DFT results

1. rhombohedral Mg3MoO6(10-14) surface (R3, rhombohedral): DFT (r2SCAN) (remark: may be polar) surface energy γ 1.18 J/m^2
2. orthorhombic RbLaNb2O7(010) surface (Imma, orthorhombic): r²SCAN+rVV10 surface energy γ 0.36 J/m^2